Calculated properties

Calculations on Ni4Sc2Si4Zr (Immm, orthorhombic) with r²SCAN yield a density of 5.68 g/cm³, an energy above competing phases of -3 meV/atom, a cohesive energy of 5.52 eV/atom and a states at Fermi level of 0.52 per eV per atom. With vdW-DF-cx, we obtain for trigonal GeSb4Te7 a density of 6.54 g/cm³ and an energy above competing phases of -1 meV/atom. In experiments on GeSb4Te7 (P-3m1), the density is 6.503 g/cm³ (trigonal, calculated from lattice parameters). Calculations on Ni2Pd3Te5Se5 (Cm) with r2SCAN+rVV10 yield a density of 7.56 g/cm³, an energy above competing phases of 33 meV/atom, a cohesive energy of 3.59 eV/atom and a states at Fermi level of 0.48 per eV per atom. With GGA-PBEsol, we obtain for Mn2TaW (Fm-3m, cubic) a density of 14.69 g/cm³, an energy above competing phases of 123 meV/atom and a states at Fermi level of 0.84 per eV per atom. With r²SCAN, we obtain for Ga2Si2O7 (P21/c) a density of 4.24 g/cm³, an energy above competing phases of 32 meV/atom and a cohesive energy of 5.74 eV/atom. Calculations on FMoNaO3 (P2_1/m, monoclinic) with r²SCAN yield a density of 3.83 g/cm³, an energy above competing phases of -5 meV/atom and a cohesive energy of 5.07 eV/atom. Calculations on Fe2MoO9Sr3 (C2/m, monoclinic) with r2SCAN+U yield a density of 5.56 g/cm³ and an energy above competing phases of 1 meV/atom. Calculations on CsSScSe (R3m, rhombohedral) with r2SCAN+rVV10 yield a density of 4.43 g/cm³, an energy above competing phases of 9 meV/atom and a cohesive energy of 4.62 eV/atom. With r²SCAN, we obtain for Ni23W12 (Pmm2, orthorhombic) (no spin) a density of 13.66 g/cm³, a cohesive energy of 5.76 eV/atom and a states at Fermi level of 0.557 per eV per atom. With r2SCAN+rVV10, we obtain for Bi2MgO6 (P42/mnm) a density of 7.88 g/cm³, an energy above competing phases of 13 meV/atom and a cohesive energy of 4.12 eV/atom. With r²SCAN, we obtain for ordered In0.5Ga0.5N (Pna2_1, orthorhombic) a density of 6.63 g/cm³, an energy above competing phases of 16 meV/atom and a cohesive energy of 4.06 eV/atom. With r²SCAN, we obtain for As2CdGeS2Zn2 (I-4m2, tetragonal) a density of 4.92 g/cm³, an energy above competing phases of 19 meV/atom and a cohesive energy of 2.98 eV/atom. With r²SCAN, we obtain for As4CdLa2 (P2_1, monoclinic) a density of 6.33 g/cm³, an energy above competing phases of 28 meV/atom, a cohesive energy of 4.00 eV/atom and a states at Fermi level of 0.09 per eV per atom. Calculations on Ga16NiO40Sn7 (Pmm2, orthorhombic) with GGA-PBEsol yield a density of 5.84 g/cm³ and an energy above competing phases of 83 meV/atom. Calculations on Ga5N7ZnZr (P2_1, monoclinic) with r²SCAN yield a density of 5.97 g/cm³, an energy above competing phases of 44 meV/atom and a cohesive energy of 4.66 eV/atom. Calculations on ordered In0.25Ga0.75Te (Pm, monoclinic) with r2SCAN+rVV10 yield a density of 5.45 g/cm³, an energy above competing phases of 15 meV/atom and a cohesive energy of 3.13 eV/atom. With HSE, we obtain for Si39C41 (Cm) a density of 3.25 g/cm³ and an energy above competing phases of 41 meV/atom. Calculations on AsFeO4 (P-1, triclinic) with r2SCAN+U yield a density of 3.92 g/cm³ and an energy above competing phases of -31 meV/atom. Experimentally, AsFeO4 (monoclinic, P21/c) has a density of 4.32 g/cm³ (single crystal, specific gravity). With r2SCAN+rVV10, we obtain for ordered In0.25Ga0.75N (Cm, monoclinic) a density of 6.42 g/cm³, an energy above competing phases of 54 meV/atom and a cohesive energy of 4.38 eV/atom. With r²SCAN, we obtain for B14Ca6O42TcZr7 (R-3, rhombohedral) a density of 3.82 g/cm³, an energy above competing phases of 70 meV/atom and a cohesive energy of 6.82 eV/atom. With r²SCAN, we obtain for Ga2N9W6 (P-62m, hexagonal) a density of 10.47 g/cm³, an energy above competing phases of 125 meV/atom, a cohesive energy of 6.10 eV/atom and a states at Fermi level of 0.10 per eV per atom. With r2SCAN+rVV10, we obtain for BBeBiO6Si (Pca2_1, orthorhombic) a density of 5.83 g/cm³, an energy above competing phases of 41 meV/atom and a cohesive energy of 5.99 eV/atom. With r²SCAN, we obtain for YCo4B4 (P42/nmc) a density of 7.07 g/cm³, an energy above competing phases of 17 meV/atom and a states at Fermi level of 0.38 per eV per atom. Calculations on La4Ni3IrAl4 (Pm) with r2SCAN+rVV10 yield a density of 7.13 g/cm³, an energy above competing phases of 26 meV/atom, a cohesive energy of 5.11 eV/atom and a states at Fermi level of 0.34 per eV per atom.